First-principles data

1. hexagonal Nb6FeGa2 [P-62m, No. 189]: DFT-r2SCAN σ_abs/V for a small spherical nanoparticle in water at λ = 400–700 nm 11 μm²/μm³, σ_abs/V for a small spherical nanoparticle in water at λ = 700–1350 nm 3.9 μm²/μm³
2. orthorhombic Ta5WAs2 [Immm, No. 71]: DFT-r2SCAN σ_abs/V for a small spherical nanoparticle in water at λ = 400–700 nm 12 μm²/μm³, σ_abs/V for a small spherical nanoparticle in water at λ = 700–1350 nm 4.2 μm²/μm³